DFT results

NiAl (nickel monoaluminide) (space group Pm-3m), substrate-free layer, 0.4 nm thick, parallel to the (110) plane, 2 ML thick by PBEsol on rescaled r2SCAN geometries (remark: this method missed its lab check on elements' work functions) → work function Φ 4.85 eV
BH adlayer on the Mo(111) surface, lateral cell area: 1.2 nm² by rev-vdW-DF2 → surface work function at 20.0 adsorbates/nm² 4.62 eV, mean net charge per adsorbate from Bader analysis, coverage 20.0 per nm² -0.32 e, surface work function at 22.5 adsorbates/nm² 4.71 eV, mean net charge per adsorbate from Bader analysis, coverage 22.5 per nm² -0.28 e
W (space group Im-3m), free-standing 0.76 nm diameter [100] nanowire, 9 atoms per repeat by r²SCAN (remark: this method missed its lab check on elements' work functions) → work function Φ 4.25 eV
Rh(111) carrying a 1,3-cyclohexadiene adlayer, 1.01 nm² cell, chd: 1,3-cyclohexadiene by rev-vdW-DF2 (remark: a forced packing, past saturation) → surface work function at 4.0 adsorbates/nm² 3.60 eV, mean net charge per adsorbate from Bader analysis, coverage 4.0 per nm² -0.23 e